When Ba4Ag3Au (No. 25) is calculated with DFT-r2SCAN, the reflectance (λ = 450 nm) is 45 %, the reflectance (λ = 550 nm) is 46 %, the reflectance (λ = 633 nm) is 52 % and the reflectance (λ = 650 nm) is 54 %. We ran DFT-r2SCAN on Sc2HfZr6 (No. 12) and found that its reflectance (λ = 450 nm) is 56 %, its reflectance (λ = 550 nm) is 59 %, its reflectance (λ = 633 nm) is 60 % and its reflectance (λ = 650 nm) is 59 %. We ran DFT-r2SCAN on MnPd4Pt4 (No. 139) and found that its reflectance (λ = 450 nm) is 60 %, its reflectance (λ = 550 nm) is 64 %, its reflectance (λ = 633 nm) is 68 % and its reflectance (λ = 650 nm) is 68 %. We ran DFT-r2SCAN on MgTiPd14 (No. 123) and found that its reflectance (λ = 450 nm) is 65 %, its reflectance (λ = 550 nm) is 68 %, its reflectance (λ = 633 nm) is 69 % and its reflectance (λ = 650 nm) is 70 %. When Sr2AgSi (No. 160) is calculated with r2SCAN+rVV10, the reflectance (λ = 450 nm) is 42 %, the reflectance (λ = 550 nm) is 41 %, the reflectance (λ = 633 nm) is 37 % and the reflectance (λ = 650 nm) is 37 %. We ran DFT-r2SCAN on BaYMg6 (No. 187) and found that its reflectance (λ = 450 nm) is 56 %, its reflectance (λ = 550 nm) is 66 %, its reflectance (λ = 633 nm) is 73 % and its reflectance (λ = 650 nm) is 72 %. When PdAuTe4 (No. 10) is calculated with r2SCAN+rVV10, the reflectance (λ = 450 nm) is 68 %, the reflectance (λ = 550 nm) is 72 %, the reflectance (λ = 633 nm) is 73 % and the reflectance (λ = 650 nm) is 73 %. We ran DFT-r2SCAN on PtAl6Si2 (P-62m) and found that its reflectance (λ = 450 nm) is 70 %, its reflectance (λ = 550 nm) is 68 %, its reflectance (λ = 633 nm) is 63 % and its reflectance (λ = 650 nm) is 62 %. When Ca6Mg7 (No. 166) is calculated with DFT-r2SCAN, the reflectance (λ = 450 nm) is 67 %, the reflectance (λ = 550 nm) is 80 %, the reflectance (λ = 633 nm) is 85 % and the reflectance (λ = 650 nm) is 85 %. We ran DFT-r2SCAN on MgAu8Al2 (No. 12) and found that its reflectance (λ = 450 nm) is 64 %, its reflectance (λ = 550 nm) is 72 %, its reflectance (λ = 633 nm) is 73 % and its reflectance (λ = 650 nm) is 74 %. When Ba2MgGa7 (No. 115) is calculated with DFT-r2SCAN, the reflectance (λ = 450 nm) is 60 %, the reflectance (λ = 550 nm) is 57 %, the reflectance (λ = 633 nm) is 59 % and the reflectance (λ = 650 nm) is 58 %. When Na2AsS2 (No. 12) is calculated with DFT-r2SCAN, the reflectance (λ = 450 nm) is 15 %, the reflectance (λ = 550 nm) is 27 %, the reflectance (λ = 633 nm) is 39 % and the reflectance (λ = 650 nm) is 39 %. We ran DFT-r2SCAN on Ba2DyReO6 (Fm-3m) and found that its reflectance (λ = 450 nm) is 14 %, its reflectance (λ = 550 nm) is 10 %, its reflectance (λ = 633 nm) is 6 % and its reflectance (λ = 650 nm) is 5 %. We ran DFT-r2SCAN on TiMnGa (No. 194) and found that its reflectance (λ = 450 nm) is 44 %, its reflectance (λ = 550 nm) is 53 %, its reflectance (λ = 633 nm) is 56 % and its reflectance (λ = 650 nm) is 56 %. We ran DFT-r2SCAN on CaYSn6 (P4/mmm) and found that its reflectance (λ = 450 nm) is 73 %, its reflectance (λ = 550 nm) is 78 %, its reflectance (λ = 633 nm) is 79 % and its reflectance (λ = 650 nm) is 79 %. When Eu3S4 (No. 220) is calculated with DFT-r2SCAN, the reflectance (λ = 450 nm) is 21 %, the reflectance (λ = 550 nm) is 14 %, the reflectance (λ = 633 nm) is 11 % and the reflectance (λ = 650 nm) is 10 %.